Simulation summary

According to HSE06 on r²SCAN geometries, an O atom (bonded to 4 In; 3.09 Å from the defect) at an O vacancy holding one H (charge -1; as H on metal; the missing O was bonded to 2 In and 1 Ga; nearest metals Ga at 2.0 Å, In at 2.6 Å, In at 2.9 Å, Ga at 2.9 Å and Zn at 3.3 Å) in low-density a-InGaZnO4 (ρ = 5.53 g/cm³) (remark: such values missed their lab check; a learned potential made the glass; metals trap two of the electrons, and in HSE06 such forms are almost never as stable as charge +1) has a nuclear quadrupole coupling constant C_Q of ¹⁷O of -2.25 MHz.
At the LAK on r²SCAN geometries level, an O atom (bonded to 2 In and 1 Zn; 3.57 Å from the defect) at an O vacancy (charge 0; the missing O was bonded to 1 In, 1 Ga and 2 Zn; nearest metals Ga at 1.7 Å, In at 1.8 Å, Zn at 1.9 Å, Zn at 2.8 Å and Zn at 2.9 Å) in amorphous In-Ga-Zn-O (In:Ga:Zn = 5:1:6) (remark: such values missed their lab check; a learned potential made the glass) shows a nuclear quadrupole coupling constant C_Q of ¹⁷O of 4.57 MHz.
At the r²SCAN with semicore states level, an O atom (bonded to 1 In and 2 Zn at 1.87 to 2.09 Å) in amorphous In-Ga-Zn-O (In:Ga:Zn = 1:3:2) (sample 5, generated by quenching, no defect introduced) (remark: such values missed their lab check; a learned potential made the glass) shows a nuclear quadrupole coupling constant C_Q of ¹⁷O of 4.49 MHz.
At the HSE06 on r²SCAN geometries level, an O atom (bonded to 3 In at 2.05 to 2.11 Å) in a-In2O3 (sample 2, generated by quenching, no defect introduced) (remark: such values missed their lab check; a learned potential made the glass) shows a nuclear quadrupole coupling constant C_Q of ¹⁷O of 5.29 MHz.
According to LAK on r²SCAN geometries, an O atom (bonded to 4 In at 2.15 to 2.24 Å) in amorphous In-Ga-Zn-O (In:Ga:Zn = 2:1:2) (sample 3, generated by quenching, no defect introduced) (remark: such values missed their lab check; a learned potential made the glass) has a nuclear quadrupole coupling constant C_Q of ¹⁷O of 2.24 MHz.
At the r²SCAN level, an O atom (bonded to 2 In, 1 Ga and 1 Zn at 1.93 to 2.15 Å) in amorphous In-Ga-Zn oxide (In:Ga:Zn = 2:2:1) (defect-free, quenched sample 3) (remark: such values missed their lab check; a learned potential made the glass) shows a nuclear quadrupole coupling constant C_Q of ¹⁷O of 2.71 MHz and a quadrupolar asymmetry of 0.46.
According to LAK on r²SCAN geometries, an O atom (bonded to 4 Zn; 3.17 Å from the defect) at interstitial H (charge +1; as a hydroxyl; nearest metals Zn at 2.3 Å, Ga at 2.4 Å, Ga at 2.8 Å, Zn at 3.0 Å and Zn at 3.1 Å) in amorphous Ga-Zn mixed oxide with a molar Ga-to-Zn ratio of 1:2 (remark: such values missed their lab check; a learned potential made the glass; includes a lasting rearrangement of the glass) has a nuclear quadrupole coupling constant C_Q of ¹⁷O of -1.42 MHz.
At the r²SCAN level, an O atom (bonded to 4 In at 2.10 to 2.31 Å) (the lower in coupling of 2 such) in amorphous In-Ga oxide (In:Ga = 3:1) (defect-free, quenched sample 4) (remark: such values missed their lab check; a learned potential made the glass) shows a nuclear quadrupole coupling constant C_Q of ¹⁷O of -2.19 MHz and a quadrupolar asymmetry of 0.61.
At the LAK on r²SCAN geometries level, an O atom (bonded to 1 Ga and 2 Zn; 3.75 Å from the defect) at interstitial H (charge -1; as a hydroxyl; nearest metals Zn at 2.3 Å, In at 2.4 Å, In at 2.7 Å, In at 2.8 Å and In at 3.0 Å) in amorphous In-Ga-Zn oxide (In:Ga:Zn = 3:1:2) (remark: such values missed their lab check; a learned potential made the glass; metals trap two of the electrons, and in HSE06 such forms are almost never as stable as charge +1; includes a lasting rearrangement of the glass) shows a nuclear quadrupole coupling constant C_Q of ¹⁷O of -4.62 MHz.
According to LAK on r²SCAN geometries, an O atom (bonded to 1 In, 1 Ga and 1 Zn; 3.20 Å from the defect) at interstitial H (charge +1; as a hydroxyl; nearest metals Zn at 2.3 Å, Zn at 2.4 Å, Ga at 2.5 Å, In at 2.9 Å and In at 2.9 Å) in amorphous In-Ga-Zn-O (In:Ga:Zn = 2:1:3) (remark: such values missed their lab check; a learned potential made the glass) has a nuclear quadrupole coupling constant C_Q of ¹⁷O of 5.35 MHz.
According to r²SCAN, an O atom (bonded to 3 In and 1 Ga; 2.71 Å from the defect) at interstitial H (charge -1; as H on metal; nearest metals In at 1.9 Å, In at 2.0 Å, In at 2.4 Å, Ga at 2.7 Å and Ga at 3.2 Å) in amorphous In-Ga mixed oxide with a molar In-to-Ga ratio of 2:1 (remark: such values missed their lab check; a learned potential made the glass; usually not the lowest form at this charge) has a nuclear quadrupole coupling constant C_Q of ¹⁷O of -3.28 MHz and a quadrupolar asymmetry of 0.28.
At the HSE06 on r²SCAN geometries level, an O atom (bonded to 3 In at 2.07 to 2.13 Å) in amorphous In-Ga-Zn-O (In:Ga:Zn = 4:1:1) (sample 2, generated by quenching, no defect introduced) (remark: such values missed their lab check; a learned potential made the glass) shows a nuclear quadrupole coupling constant C_Q of ¹⁷O of 4.23 MHz.